Task: estimate the GGA-PBEsol result for Sc4NiIn3 [P4/mmm] (FM spin arrangement).
Answer: N(E) within ~0.4 eV of E_F 0.757 states/eV per atom and highest spin magnetic moment among all atomic sites 0.000 μB

Q: What does rSCAN give for ZrVN2 [P3m1] ((0001) plane strained biaxially by +2%, remaining dimensions unchanged)?
A: The N(E) within ~0.4 eV of E_F is 0.601 states/eV per atom.

Q: What does HSE06 hybrid DFT give for Zn5Ir6Al [Immm]?
A: The N(E) within ~0.4 eV of E_F is 0.370 states/eV per atom.

Q: What does HISS give for Mg3Y2Lu2Co2 [C2/m] (ordered C2/m structure with 75% unlike-atom pairs)?
A: The N(E) within ~0.4 eV of E_F is 0.553 states/eV per atom.